- tetragonal Ca5Zn2Ga (I4/mcm): DFT (r2SCAN) ωp 2.84 eV, Fermi-surface rms average of vF 4.06 ×10⁵ m/s, ρλ 26.2 ×10⁻¹⁶ Ω m², ωp,min 2.10 eV, largest intraband plasma frequency 3.15 eV, resistivity scaling figure of merit ρλ for the best axis 21.9 ×10⁻¹⁶ Ω m²
- ScCo2AlC (Cmcm): DFT (r2SCAN) ωp 3.24 eV, Fermi-surface rms average of vF 3.06 ×10⁵ m/s, ρλ 15.0 ×10⁻¹⁶ Ω m², ωp,min 2.75 eV, largest intraband plasma frequency 3.55 eV, resistivity scaling figure of merit ρλ for the best axis 12.6 ×10⁻¹⁶ Ω m²